Computed values

MgZr3N in Cmcm; OFR2; density of states within about 0.4 eV of the Fermi level 0.655 states/eV per atom